DFT results

We ran r2SCAN+rVV10 on InYBa₃S₆ [R3̄c, rhombohedral] and found that its average self-force constant of Ba is 70 N/m, its average self-force constant of Y is 135 N/m, its average self-force constant of In is 131 N/m and its average self-force constant of S is 90 N/m.
We ran DFT (r2SCAN) on TiGeO₄ [Cmmm, orthorhombic] and found that its average self-force constant of Ti is 338 N/m, its average self-force constant of Ge is 379 N/m and its average self-force constant of O is 249 N/m.
When antifluorite CoLi₆O₄ is calculated with r2SCAN+U, the average self-force constant of Li is 92 N/m, the average self-force constant of Co is 203 N/m and the average self-force constant of O is 164 N/m.
When In₂Bi₂Te₅ [P3̄m1, trigonal] is calculated with r2SCAN+rVV10, the average self-force constant of Bi is 57 N/m, the average self-force constant of In is 70 N/m and the average self-force constant of Te is 66 N/m.
When MnFe6Ge6 [P6/mmm] is calculated with DFT (r2SCAN), the average self-force constant of Mn is 36 N/m, the average self-force constant of Fe is 169 N/m and the average self-force constant of Ge is 130 N/m.
When La2FeAlO6 [R-3] is calculated with r2SCAN+U, the average self-force constant of La is 180 N/m, the average self-force constant of Fe is 270 N/m, the average self-force constant of Al is 299 N/m and the average self-force constant of O is 181 N/m.
We ran r2SCAN+U on LaMn2O5 [Pbam] and found that its average self-force constant of La is 206 N/m, its average self-force constant of Mn is 375 N/m and its average self-force constant of O is 200 N/m.
When Zn₂SrBaF₈ [I4̄, tetragonal] is calculated with DFT (r2SCAN), the average self-force constant of Ba is 133 N/m, the average self-force constant of Sr is 126 N/m, the average self-force constant of Zn is 202 N/m and the average self-force constant of F is 94 N/m.
We ran DFT (r2SCAN) on NaI3O8 [P-4] and found that its average self-force constant of Na is 40 N/m, its average self-force constant of I is 559 N/m and its average self-force constant of O is 209 N/m.
We ran r2SCAN+rVV10 on SnBaTe₂ [P2₁/c, monoclinic] and found that its average self-force constant of Ba is 58 N/m, its average self-force constant of Sn is 72 N/m and its average self-force constant of Te is 70 N/m.
When RbScSe₂O₆ [P6₃mc, hexagonal] is calculated with DFT (r2SCAN), the average self-force constant of Rb is 37 N/m, the average self-force constant of Sc is 238 N/m, the average self-force constant of Se is 565 N/m and the average self-force constant of O is 223 N/m.
When Sb₄Te₃Se₃ [Cm, monoclinic] is calculated with r2SCAN+rVV10, the average self-force constant of Sb is 74 N/m, the average self-force constant of Te is 75 N/m and the average self-force constant of Se is 60 N/m.
When Y4GeO8 [Pnma] is calculated with DFT (r2SCAN), the average self-force constant of Y is 246 N/m, the average self-force constant of Ge is 574 N/m and the average self-force constant of O is 202 N/m.
We ran r2SCAN+rVV10 on TiMoTe3F [P3m1] and found that its average self-force constant of Ti is 127 N/m, its average self-force constant of Mo is 284 N/m, its average self-force constant of Te is 156 N/m and its average self-force constant of F is 50 N/m.
When Cu[B(OH)4]Cl [P4/n] is calculated with DFT (r2SCAN), the average self-force constant of Cu is 219 N/m, the average self-force constant of H is 265 N/m, the average self-force constant of B is 532 N/m, the average self-force constant of O is 509 N/m and the average self-force constant of Cl is 42 N/m.
We ran DFT (r2SCAN) on FeMg₂SrH₈ [P3̄m1, trigonal] and found that its average self-force constant of Sr is 77 N/m, its average self-force constant of Mg is 106 N/m, its average self-force constant of Fe is 542 N/m and its average self-force constant of H is 82 N/m.
When ZnAg₂GeSe₄ [I4̄, tetragonal] is calculated with DFT (r2SCAN), the average self-force constant of Ag is 46 N/m, the average self-force constant of Zn is 92 N/m, the average self-force constant of Ge is 197 N/m and the average self-force constant of Se is 125 N/m.
When Tl₆TeO₁₂ [R3̄, rhombohedral] is calculated with DFT (r2SCAN), the average self-force constant of Tl is 204 N/m, the average self-force constant of Te is 615 N/m and the average self-force constant of O is 168 N/m.
We ran DFT (r2SCAN) on GaScCaS₄ [Imma, orthorhombic] and found that its average self-force constant of Ca is 123 N/m, its average self-force constant of Sc is 120 N/m, its average self-force constant of Ga is 144 N/m and its average self-force constant of S is 116 N/m.
We ran DFT (r2SCAN) on K₂Pt(CN)₆ (potassium hexacyanoplatinate(IV)) [P3̄1m, trigonal] and found that its average self-force constant of K is 35 N/m, its average self-force constant of Pt is 652 N/m, its average self-force constant of C is 781 N/m and its average self-force constant of N is 646 N/m.
When Na₃Mn(CO₃)(PO₄) (sodium manganese carbonophosphate) [P2₁/m, monoclinic] is calculated with r2SCAN+U, the average self-force constant of Na is 53 N/m, the average self-force constant of Mn is 151 N/m, the average self-force constant of C is 898 N/m, the average self-force constant of P is 1013 N/m and the average self-force constant of O is 348 N/m.
When Au₃Y₃Sb₄ [I4̄3d, cubic] is calculated with DFT (r2SCAN), the average self-force constant of Y is 80 N/m, the average self-force constant of Au is 110 N/m and the average self-force constant of Sb is 113 N/m.
When Ga₄CaSrO₈ [Imm2, orthorhombic] is calculated with DFT (r2SCAN), the average self-force constant of Sr is 65 N/m, the average self-force constant of Ca is 125 N/m, the average self-force constant of Ga is 391 N/m and the average self-force constant of O is 235 N/m.
When SrZnSn [P63/mmc] is calculated with DFT (r2SCAN), the average self-force constant of Sr is 50 N/m, the average self-force constant of Zn is 74 N/m and the average self-force constant of Sn is 99 N/m.
We ran DFT (r2SCAN) on Li2Si3O7 [Pbcm] and found that its average self-force constant of Li is 81 N/m, its average self-force constant of Si is 778 N/m and its average self-force constant of O is 377 N/m.
When Bi₂Se₃ (bismuth selenide) [P2₁/m, monoclinic] is calculated with r2SCAN+rVV10, the average self-force constant of Bi is 89 N/m and the average self-force constant of Se is 73 N/m.
When SnPtCa [Pnma, orthorhombic] is calculated with DFT (r2SCAN), the average self-force constant of Ca is 68 N/m, the average self-force constant of Pt is 101 N/m and the average self-force constant of Sn is 130 N/m.
When Ba3TmRu2O9 [P63/mmc] is calculated with DFT (r2SCAN), the average self-force constant of Ba is 81 N/m, the average self-force constant of Tm is 266 N/m, the average self-force constant of Ru is 559 N/m and the average self-force constant of O is 172 N/m.
We ran DFT (r2SCAN) on GaCd₂AgO₄ [I4̄2m, tetragonal] and found that its average self-force constant of Ag is 43 N/m, its average self-force constant of Cd is 144 N/m, its average self-force constant of Ga is 355 N/m and its average self-force constant of O is 189 N/m.
We ran r2SCAN+U+rVV10 on FeTlBr₃ [Pnma, orthorhombic] and found that its average self-force constant of Tl is 25 N/m, its average self-force constant of Fe is 77 N/m and its average self-force constant of Br is 57 N/m.
We ran r2SCAN+rVV10 on Ca₃Bi₂ (calcium bismuthide) [P3̄m1, trigonal] and found that its average self-force constant of Ca is 57 N/m and its average self-force constant of Bi is 74 N/m.
We ran DFT (r2SCAN) on tau-Ni₂₁Zr₂B₆ and found that its average self-force constant of Zr is 180 N/m, its average self-force constant of Ni is 175 N/m and its average self-force constant of B is 161 N/m.